* (010)-oriented Sc5InN6 surface (Cmmm), 13.7 Å slab: DFT (PBE) electron affinity 3.55 eV
* vacancy-ordered double perovskite caesium hexachlorogermanate, tin on the germanium site (Sn_Ge), 1 of 4 replaced: PBEsol0 calculated gap between filled and empty levels 4.328 eV
* Ti2CN (Pmmm): DFT (PBEsol) lattice constant a 3.005 Å, lattice constant b 4.248 Å, lattice constant c 9.017 Å
* (11-20)-oriented TaNbCN surface (R3m), 4.7 Å slab: DFT (PBE) density of states within about 0.2 eV of the Fermi level 0.593 states/eV per atom